Simulation summary

## Hf₂ZrSe₄Te₂ in P3m1, #156
r²SCAN+rVV10 results
remark: without LO-TO splitting
top optical phonon: 251 cm-1

## cadmium mercury telluride (Cd₃HgTe₄) in P3m1, #156
r2SCAN meta-GGA results
remark: without LO-TO splitting
top optical phonon: 154 cm-1

## HfZr2S2Se4 in P3m1, -1.5% biaxial strain in the (0001) plane
PET-OMAD-S+D3(BJ) (machine-learned potential) results
remark: without LO-TO splitting
top optical phonon: 339 cm-1

## Ti5Pd in Cmmm, +3% uniaxial strain along [100], other dimensions held
MEAM (force field) results
remark: without LO-TO splitting
top optical phonon: 407 cm-1

## Lu-Cu-Au compound Lu₂CuAu in Fm3̄m, #225
PET-OMat-S (machine-learned potential) results
remark: without LO-TO splitting
top optical phonon: 113 cm-1

## c-Zr₃N₄, +2% (001) biaxial strain, out-of-plane dimension fixed
PET-OMat-S (machine-learned potential) results
remark: without LO-TO splitting
top optical phonon: 626 cm-1

## Al₈P₇As in R3m, #160
r2SCAN meta-GGA results
remark: without LO-TO splitting
top optical phonon: 490 cm-1

## indium gallium telluride (InGa₂Te₂) in R3m, #160
PET-OMat-S (machine-learned potential) results
remark: without LO-TO splitting
top optical phonon: 131 cm-1

## Ag-Au-Sn compound Ag₄AuSn in C2, #5, [001] axis strained uniaxially by -3.6%
PET-MAD-S 1.6 (machine-learned potential) results
remark: without LO-TO splitting
top optical phonon: 164 cm-1

## Sr-Mg-Zn compound Sr₂MgZn in P4mm, #99
PET-OMAD-S (machine-learned potential) results
remark: without LO-TO splitting
top optical phonon: 192 cm-1

## tantalum vanadium carbide (TaVC₂) in Pmmn, #59
MACE-MPA-0 (machine-learned potential) results
remark: without LO-TO splitting
top optical phonon: 651 cm-1

## Cs₃SeO₄H in P4̄3m, #215
r²SCAN+D4 results
remark: without LO-TO splitting
top optical phonon: 844 cm-1